r2SCAN meta-GGA run on Ni substituting for Al at the Σ3 (112)[1-10] symmetric tilt grain boundary in CsCl-type RuAl, most stable site, one solute atom per 0.87 nm² (remark: a lower, rearranged form isn't counted; the host has moments that may be an artifact) finished: minimum Ni-Al distance from the solute = 2.52 angstrom, minimum Ni-Ru distance from the solute = 2.53 angstrom, Bader charge of the Ni solute = -0.16 e, Voronoi volume of the Ni solute = 13.2 Å3